When Ni(CO)4 adsorbed on bare NiAl(110) (coverage 1.08 per nm², intact) is calculated with rev-vdW-DF2 (remark: partly dissociated, with a bond stretched by over 18%; at best metastable, as a reacted form is lower in r2SCAN+rVV10), the shortest bond from adsorbate C to surface Ni is 1.80 Å.
We ran DFT (PBEsol) on the yttrium molybdenum silicide Y2Mo3Si4 (space group P21/c) (after r2SCAN structural relaxation, unit cell with c < a < b) and found that its product ρλ of resistivity and mean free path (constant mean free path, from the conductivity's mean over directions) is 47.7 ×10⁻¹⁶ Ω m².
We ran ωB97M-V/SMD//B3LYP-D4 with 12 explicit outer waters on aqueous [AsO2(OH)2]⁻ (tetrahedral, singlet) and found that its mean total intrinsic atomic orbital charge on the outer waters is -0.29 e.
When Ag on Y's site in cubic Y2O3 (space group Ia-3) (on the 8a site with 6 O neighbours at a mean 2.28 Å) is calculated with HSE06 hybrid DFT, the zero phonon line (electron capture at charge -1) is 3.27 eV, the relaxation energy (electron capture at charge -1) is 1.28 eV, the mean phonon energy (electron capture at charge -1) is 54 meV, the lower bound on the Huang Rhys factor (electron capture at charge -1) is 23.7, the classical barrier to nonradiative capture (electron capture at charge -1) is 0.78 eV and the emission peak if radiative (electron capture at charge -1) is 1.99 eV.
When the reaction CH2NH* → CHNH* + H* on Al/Rh-terminated RhAl(110) is calculated with rev-vdW-DF2 (remark: not checked against measurements), the reaction energy (each species adsorbed separately) is -0.26 eV.
When the complex formed by a chlorine substitutional on carbon and a boron substitutional on carbon (Cl_C–B_C) in 4H-SiC (4H polytype, 0 charge state, C1 symmetry) is calculated with PBEsol at r²SCAN's lattice, the mean distance from B to 3 Si neighbours (for the defect's B) is 1.892 Å.
We ran HSE06 (partly with r²SCAN force constants) + T-matrix and Boltzmann transport on oxygen at a substitutional site (O_C) in diamond (C) (net charge -1, 1 unpaired e⁻, 1E20 defects/cc, temperature 300 K, relaxation-time approx., free-carrier scattering omitted) (remark: the same calculation in r2SCAN missed its lab check on dopants that give free carriers; leaves out scattering by the defect's spin or reorientation; rough, as its spin state depends on the k-points) and found that its phonon frequency (below which 50% of the heat is carried) is 5.3 THz and its phonon mean free path (below which 50% of the heat is carried) is 2400 nm.
When a (001)-oriented polar orthorhombic HfO2 film (space group Pca2_1) between two short-circuited RhAl(110) electrodes (MFM stack with abrupt interfaces, single-domain FE of 8 cation layers, CsCl-type RhAl strained to the FE lattice, P counted from nonpolar cubic fluorite) is calculated with RPBE on r²SCAN+rVV10 geometries (remark: the same calculation in HSE06 missed its lab check), the electron barrier (interface that the polarization points away from) is 1.90 eV, the electron barrier (interface that the polarization points toward) is 2.26 eV, the hole barrier (interface that the polarization points away from) is 2.70 eV and the hole barrier (interface that the polarization points toward) is 2.34 eV.